First-principles data

Crystal & Symmetry & Functional & RI & Birefringence & experiment \\
\hline
GaAlO$_3$ & Pna2$_1$ & r2SCAN, of the electrons alone, at long wavelengths & 1.853 & 0.009 & - \\
LiCa3ErO5 & C2 & r2SCAN, of the electrons alone, at long wavelengths & 1.885 & 0.024 & - \\
NdTaO4 & C2/c & r2SCAN0, of the electrons alone, at long wavelengths & 1.977 & 0.092 & - \\
Ba$_3$Si$_2$O$_7$ & P2$_1$/c & r2SCAN, of the electrons alone, at long wavelengths & 1.700 & 0.022 & - \\
kyanite (Al2SiO5) & P-1 & r2SCAN, of the electrons alone, at long wavelengths & 1.710 & 0.014 & refractive index 1.72 (kyanite, at 589 nm), size of the birefringence 0.016 (kyanite, single crystal, at 589 nm) \\
GaAl$_3$O$_6$ & Pc & r2SCAN, of the electrons alone, at long wavelengths & 1.853 & 0.023 & - \\
AgTaO$_3$ & R$\bar{3}$c & r2SCAN, of the electrons alone, at long wavelengths & 2.431 & 0.007 & - \\
SrBe$_4$SnO$_7$ & P6$_3$mc & r2SCAN, of the electrons alone, at long wavelengths & 1.831 & 0.002 & - \\